Mg$_2$Er Laves phase | HSEsol | calculated band gap E$_g$: 0.00 eV
hcp Al (10-11) surface, d$_{slab}$ = 10.9 Å | DFT-PBEsol | calculated band gap E$_g$: 0.00 eV; vs measured: bulk Al (Fm-3m): band gap 0 eV (a metal, no gap)
ordered Mg$_2$Si$_{0.25}$Sn$_{0.75}$ (111) surface (Pm-3m, cubic), d$_{slab}$ = 11.5 Å | GW (G0W0 from r²SCAN) | calculated band gap E$_g$: 0.81 eV
CaWO4 (P2/c), (010) surface, 5.8 Å film | DFT-HSE06 | calculated band gap E$_g$: 6.05 eV